First-principles data

Formula & System & Functional & Remark & Result \\
\hline
model Ru native oxide: disordered RuO2 overlayer on Ru(0001), 3.8 OH per nm² & reaction O-H* + HfCpCl3 → O-HfCl3* + CpH (HfCpCl3 = trichloro(cyclopentadienyl)hafnium), 1.57 nm² surface unit cell, gas-phase pressure of 10 Pa & transition-state theory on r2SCAN+rVV10 & this method missed its lab check on sticking probabilities; a structure isn't fully relaxed; one patch of a glass that a learned potential made & log10 of the back-reaction rate constant in s⁻¹ at 250 °C 8.4; log10 of the reaction probability per surface collision at 250 °C 0.0 \\
Ge(100)-(2×1), with one H on each dimer atom & reaction Si2H6 → SiH2(SiH3)* + H*, 1.28 nm² cell & r2SCAN+rVV10 & this method missed its lab check on barriers & barrier height measured from the adsorbed state 1.95 eV; apparent activation energy relative to the separated reactants 1.58 eV \\